DFT results

[rVV10] C10H8N6 [P21], at 0.5 GPa (remark: doubtful): hole mass (harmonic mean over directions) = 6.805 m_e